Calculated properties

At the harmonic transition-state theory on optB88-vdW//rev-vdW-DF2 level, the reaction Ti(HF)NF3* → TiNF3* + HF* on N/Ti-terminated TiN(100) (remark: the same calculation in rev-vdW-DF2 missed its lab check on barriers; freeing the products takes more than this barrier; a reactant or product has no intact minimum) shows a log₁₀ of the forward rate constant kf (s⁻¹) at 200 °C of 8.8, a log₁₀ of the forward rate constant kf (s⁻¹) at 300 °C of 9.6 and a log₁₀ of the forward rate constant kf (s⁻¹) at 400 °C of 10.1.
According to DFT-r2SCAN, an O atom (neighbours Zn at 1.86 Å (which has 2 O), Zn at 2.00 Å (4 O), Zn at 2.01 Å (4 O), Zn at 2.04 Å (4 O); 2.8 Å from the defect) at an O vacancy (charge +1; the missing O was bonded to 1 Ga and 2 Zn; nearest metals Zn at 1.8 Å, Ga at 1.8 Å, Zn at 2.3 Å, Zn at 2.6 Å and Zn at 3.2 Å) in amorphous InGaZnO4 (remark: a learned potential made the glass; it may ionize in a larger cell; this form is never the stable one in HSE06) has a s-orbital spin population in the atom's PAW sphere of 0.005 electrons and a spin-up minus spin-down p occupancy of the atom's PAW sphere of 0.069 electrons.
At the optB88-vdW//r²SCAN+rVV10 level, the reaction Hf(NMe2)4 → HfC8H24N4(H)* (in which the surface's O-H bond parts, with what it took from the surface in brackets; Hf(NMe2)4 = tetrakis(dimethylamido)hafnium) at a full inhibitor layer of (diethylamino)trimethylsilane (bound by SiMe3(NEt2) + H* → SiC3H9* + C4H11N; 2.5 per nm²), less one molecule per cell, on amorphous HfO2 with 6.7 OH/nm² (slab cell with a surface area of 1.19 nm²) (remark: not checked against measurements; a product has no bond to the surface, and might desorb; one patch of a glass that a learned potential made) shows a reaction energy from the separated reactants to the adsorbed products of -1.12 eV.
According to transition-state theory on optB88-vdW//r²SCAN+rVV10, the reaction [C5H7O2]* + MoCl5 → Cl* + [C5H7O2]MoCl4* at a full inhibitor layer of acetylacetone (enol) (bound by Hacac + OH* → C5H7O2* + H2O; 2.8 per nm²), less one molecule per cell, on wz-CoO(0001) with 5.7 bridging OH nm⁻², as a model of the native oxide on cobalt (1.40 nm² slab cell, gas phase at 10 Pa) (remark: not checked against measurements; in the adsorbed product the ligand only bridges to the surface; its electronic state is in doubt; other bonds change too; the product can fall back, so it assumes a further step that takes 1 s; this method nearly closes the oxide's gap; with estimated vibrations) has a log10(r_net / s⁻¹) per site at 250 °C, competing reactions neglected of -11.2, a log10(r_net / s⁻¹) per site at 400 °C, competing reactions neglected of -8.6 and a log10(r_net / s⁻¹) per site at 550 °C, competing reactions neglected of -6.9.
According to r²SCAN ΔSCF on r²SCAN+rVV10 geometries, a surface Zn atom (bonded to 3 O, and to O of the adsorbate; 0.1 Å above the adsorbate-free surface's top heavy atom; one of 2 alike) beside the adsorbed product of the step MoO2Cl* → MoO2* + Cl* (earlier: MoO2Cl2 dissociates at its bond to Cl) on bare w-ZnO(10-10) (at a coverage of 0.75/nm²) (remark: its lab check passed, but had no case like this; the product may have lower forms) has a Zn 2p3/2 CLS relative to the substrate component of -0.07 eV, a Zn 2p3/2 CLS in the initial-state approximation, relative to the substrate peak of -0.11 eV and a ΔBE_final(Zn 2p3/2) vs. substrate peak of 0.04 eV.
At the DFT-r2SCAN level, an In atom (bonded to 6 O; 2.26 Å from the defect) at an O vacancy (charge +2; the missing O was bonded to 3 In and 1 Zn; nearest metals Zn at 1.9 Å, In at 2.3 Å, In at 2.6 Å, In at 2.7 Å and In at 3.2 Å) in amorphous In-Zn-O with In:Zn = 2:1 (remark: not checked against measurements; a learned potential made the glass; without the cell's charged background, about 0.2 eV higher per unit of positive charge; with the core hole its sign may differ) shows an initial-state contribution to the In 1s binding energy shift from the average over In atoms in the defect-free film of 0.05 eV and an initial-state In 1s core-level shift (CLS) from the same atom's binding energy in the pristine structure of 0.22 eV.
According to DFT-r2SCAN, Pd3SrO4 [#223] (r2SCAN-relaxed structure) (remark: it has a gap, or nearly one, in some functional, so may be no metal) has an areal ballistic conductance for transport normal to the (001) plane of 0.0662 ×10¹⁵ S/m², an areal ballistic conductance for transport normal to the (110) plane of 0.0681 ×10¹⁵ S/m² and an areal ballistic conductance for transport normal to the (111) plane of 0.0683 ×10¹⁵ S/m².
At the LAK on r²SCAN geometries level, an In atom (bonded to 6 O; 2.85 Å from the defect) at interstitial H (charge +1; as a hydroxyl; nearest metals In at 2.6 Å, In at 2.6 Å, In at 2.7 Å, In at 2.8 Å and In at 2.8 Å) in amorphous In-Zn oxide (In:Zn = 1:1) (remark: such values missed their lab check, which had only other elements; a learned potential made the glass; includes a lasting rearrangement of the glass) shows a C_Q(¹¹⁵In) of 287 MHz.
According to ωB97X-D3(BJ), gaseous Te(OH)(OEt)⁻ (doublet, anion of: ethoxo(hydroxo)tellurium) has a Te partial atomic charge (Hirshfeld) of -0.11 e, a Hirshfeld charge on the OH ligand of -0.39 e, a stockholder (Hirshfeld) charge on the EtO ligand of -0.51 e, a Te Hirshfeld spin population of 0.76, a Hirshfeld spin population of the OH ligand of 0.11 and a Hirshfeld (stockholder) spin population on the OCH₂CH₃ ligand of 0.13.
At the scalar-relativistic r²SCAN level, a neutral F atom interacting with a neutral Ge atom in vacuum (lowest-lying state found, rV(r)/(Z_1Z_2) in atomic units) (remark: not checked against measurements) shows a screening function φ(1 Å) of 0.00873, a screening function φ(1.1 Å) of 0.00476, a screening function φ(1.2 Å) of 0.00211, a screening function φ(1.3 Å) of 0.000364, a screening function φ(1.4 Å) of -0.000765 and a screening function φ(1.5 Å) of -0.00148.
According to r²SCAN ΔSCF on r²SCAN+rVV10 geometries, an F atom (bonded to H, and to Ru of the surface; donating an H bond to O) of intact adsorbed HF on (2×2)-O_hcp/Ru(0001) at θ_O = 0.25 (at a coverage of 0.99/nm²) (remark: its lab check passed, but had no case like this) has an EB(F 1s) (EF = 0, calibrated to one experimental line) of 686.45 eV.
According to transition-state theory on r²SCAN+rVV10, the reaction C4H4N* + H2O → pyrrole + OH* at a full inhibitor layer of pyrrole (bound by pyrrole → C4H4N* + ½ H2; 4.0 per nm²) on bare copper(111) (1.48 nm² slab cell, gas phase at 10 Pa) (remark: this method missed its lab check on layers' densities and losses; includes a rearrangement of the surface) has an Arrhenius activation energy referenced to the adsorbed state at 250 °C of 0.21 eV, a base-10 logarithm of the Arrhenius A factor for reaction from the adsorbed precursor state in s⁻¹ at 250 °C of 13.2 and a log10 of the rate constant from the adsorbed state in s⁻¹ at 250 °C of 11.2.
According to rev-vdW-DF2, the reaction Rh(C2H4)2(Cp)* + O* → Rh(cyclo[CCHCHCHCH])(C2H4)2* + OH* on Rh(111) (remark: this method missed its lab check) has an activation energy Ea (reference: reactants adsorbed separately) of 1.17 eV.
According to LDA on r²SCAN+rVV10 geometries, Y_Hf–V_O complex at the 180° (010) domain wall in orthorhombic Pca2_1 HfO2 (tetragonal mode flipped at the wall with zero polar-layer shift (local Pbca stacking), total defect charge +1, sites (0, 0, 0) and (-0.25, -0.25, -0.25) of the nonpolar prototype cell, 3-fold O site, areal pair density 1/(53 Å²)) (remark: not checked against measurements; uncorrected for its images' field, which can attract the wall) has an Eb to the domain wall (positive if attractive) of -0.013 eV and an absolute difference in defect energy between the two domains of 0.653 eV.
According to r²SCAN + harmonic transition-state theory on rescaled RPBE geometries and vibrations, N_i diffusion in Fe [#229] (ferromagnetic state) (remark: the same calculation in RPBE missed its lab check on diffusivities; this functional tends to overestimate metals' moments) has a log₁₀ D (D in m²/s) at 100 °C of -19.9, a log₁₀ D (D in m²/s) at 400 °C of -14.2, a log₁₀ D (D in m²/s) at 800 °C of -11.5, a diffusion activation energy Q (from the slope of the Arrhenius plot at 400 °C) of 0.96 eV and a log10 of the diffusion pre-exponential factor D0 (m²/s) at 400 °C of -7.0.
According to r²SCAN on r²SCAN+rVV10 geometries, a Si atom (in C3H9Si; bonded to 3 C, and to O of the surface) of reacted SiHMe3 (split into C3H9Si (on O) and H (on Mo)) on p(2×1)-O/Mo(110) (0.5 ML, threefold hollow) (at a coverage of 0.89/nm²) (remark: other products may be lower) has a Bader charge on Si in the ground state of 2.88 e, a Q_Bader of Si (final state, incl. core-hole charge) of 2.20 e and a ΔN_Bader of the adsorbate (core-hole state minus ground state, overestimates charge transfer) of 0.37.
According to r²SCAN+rVV10, polar orthorhombic Hf0.5Zr0.5O2 containing Ge on 3.12% of cation sites and uncompensated V_O on 1.56% of O sites (σ = 0, Zr16Hf15GeO63 SQS (one configuration), homogeneous P reversal through Pbcm, O anions traversing the metal planes) (remark: this method missed its lab check; real films switch at far lower fields) has a homogeneous-switching coercive field from the path's steepest slope, forward of 14.5 MV/cm and an Ec (intrinsic, max. path slope, backward) of 14.4 MV/cm.
According to DFT-PBEsol, Sc-substituted wurtzite GaN (8.33% cation-site substitution) ((0001) thin film, in-plane biaxial strain +1%, one Ga44Sc4N48 quasirandom supercell, homogeneous ferroelectric switching along the path through the planar h-BN-like configuration) (remark: not checked against measurements) has a polarization reversal barrier of 438.9 meV per formula unit and an end-point energy difference of the switching path (final minus initial) at fixed dopant arrangement of 0.0 meV per formula unit.
According to rev-vdW-DF2//r²SCAN+rVV10, the reaction O-Si(nPr)(OMe)2* + H → O-Si(nPr)(OMe)* + MeOH (ligand's removal by a hydrogen atom; following O-H* + Si(nPr)(OMe)3 → O-Si(nPr)(OMe)2* + MeOH; the grafted Si is bonded to one O of the surface) on α-cristobalite SiO2(101) with 4.9 single Si-OH groups per nm² (lateral cell area of 1.63 nm²) (remark: not checked against measurements) has a reactant adsorption energy (negative if bound) of -0.05 eV, a reaction energy from separated reactants to separated products of 0.61 eV, a reaction energy from separated reactants to adsorbed products, before desorption of 0.24 eV and a desorption energy of the gas-phase product of 0.37 eV.
At the DFT-PBEsol level, Sn on W's site in W [Im-3m] (remark: this method missed its lab check) shows a change in defect formation energy at -1.5% volumetric strain under hydrostatic deformation of 103 meV, a change in defect formation energy at +1.5% volumetric strain under hydrostatic deformation of -105 meV, a formation energy relative to the unstrained crystal at -2% biaxial strain in the (110) plane of 146 meV, a formation energy relative to the unstrained crystal at +2% biaxial strain in the (110) plane of -180 meV, a strain-induced shift in formation energy, uniaxial stress along [100], ε = -1% of 22 meV and a strain-induced shift in formation energy, uniaxial stress along [100], ε = +1% of -39 meV.
According to RPBE on r²SCAN geometries, substitutional W on the Ta site in amorphous TaB2 (mean across local environments, one per site) (remark: not checked against measurements; a learned potential made the glass; sites were chosen for an easy hop of the host's atom) has a binding energy to a neighboring Ta vacancy (positive = attractive) of -0.05 eV, an energy barrier for hopping into an adjacent Ta vacancy of 1.70 eV and a vacancy-assisted diffusion activation energy measured from the Ta self-diffusion value (difference of migration barriers, less the binding to the vacancy) of -0.08 eV.
At the ωB97M-V//ωB97X-D3(BJ) level, the C2H5⁺ + Br + 2e⁻ channel in electron ionization of gaseous C2H5Br (parent molecule: bromoethane) shows a minimum energy thermochemically required for the reaction at 0 K of 10.90 eV.
According to r²SCAN+rVV10, pseudomorphic niobium on iridium (111) (1 ML) has a work function of 5.24 eV, a nearest-neighbor distance from the first layer to substrate Ir of 2.75 Å, a mean Bader charge per first-layer atom of 0.42 e, a magnitude of the Hirshfeld spin moment per top-layer atom of 0.17 μ_B and a surface-layer d-band centre with respect to the Fermi level of 0.80 eV.
At the ωB97M-V//ωB97X-D3(BJ) level, the gas-phase ion-pair formation e⁻ + Mo(C6H6)(CO) → Mo(CO)⁻ + C6H6⁺ + e⁻ (remark: not checked against measurements; the double hybrid and the other functionals disagree; a ground state's spin is unsure; spin-contaminated) shows a minimum energy thermochemically required for the reaction at 0 K of 10.90 eV.